Computed values

Compound; Functional; Remark; Result
film of cubic Mg2Si(111) on orthorhombic Sb2S3(100); r²SCAN+rVV10; -; "work of separation W_sep 0.50 J m-2; minimum interfacial distance 2.47 Å; interfacial dipole shift -0.94 eV"
CdS0.25Te0.75/CdTe interface grown on CdTe(110); HSE06+SOC; -; "conduction-band offset (CdTe minus CdS0.25Te0.75) 0.395 eV; valence-band offset (CdS0.25Te0.75 minus CdTe) -0.089 eV; computed E_g(CdS0.25Te0.75) 0.961 eV; computed E_g(CdTe) 1.266 eV"
InP/In0.75Al0.25As0.5625P0.4375 on InP(001); HSE06+SOC; -; "conduction-band offset (In0.75Al0.25As0.5625P0.4375 minus InP) 0.076 eV; valence-band offset (InP minus In0.75Al0.25As0.5625P0.4375) -0.155 eV; computed E_g(InP) 1.384 eV; computed E_g(In0.75Al0.25As0.5625P0.4375) 1.305 eV"
I4/mmm VNi3(001) on I41/amd TiO2(112); r²SCAN+rVV10 with HSE06 band edges; this method failed a lab check: a barrier's change between two metals on one substrate; "n-type Schottky barrier height 0.23 eV; p-type Schottky barrier height 3.37 eV"
tetragonal Ta2B(101) on top of trigonal BaMg2Sb2(10-11); r²SCAN+rVV10 with HSE06 band edges; this method failed a lab check: a barrier's change between two metals on one substrate; "n-type Schottky barrier height 0.16 eV; p-type Schottky barrier height 1.00 eV"
ScNiGa2 on AlN(10-10); DFT-r2SCAN; -; interfacial energy γ 1.53 J m-2
TaSi2 on Si(001), with segregated H; r²SCAN with HSE06 band edges; this method failed its lab check; "n-type Schottky barrier height 0.53 eV; p-type Schottky barrier height 0.59 eV"
corundum-type Ga2O3(01−12) covered by Sb(0001); r²SCAN+rVV10; this method failed a lab check: a work of adhesion's change between two substrates; "work of separation W_sep 0.51 J m-2; interfacial work of adhesion (bounded above by 2γ of the metal) 0.51 J m-2; contact angle θ 46 °"
film of cubic Rh2P(100) on monoclinic Ba2Bi2O5(100); r²SCAN+rVV10; this method failed a lab check: work of separation; work of separation W_sep 1.43 J m-2
Mo0.25W0.75Se2 on PtSTe; r²SCAN+rVV10 with HSE06 band edges; this method failed a lab check: barrier for holes; valence-band offset (PtSTe minus Mo0.25W0.75Se2) 0.319 eV
film of cubic Fe3O4(100) on tetragonal BaTiO3(100); r²SCAN+rVV10; this method failed a lab check: work of separation; work of separation W_sep 2.12 J m-2
Pa-3 PdSb2(110) on P42/mnm NiF2(110); r²SCAN+rVV10 with HSE06 band edges; this method failed a lab check: a barrier's change between two metals on one substrate; "n-type Schottky barrier height 2.62 eV; p-type Schottky barrier height 3.36 eV"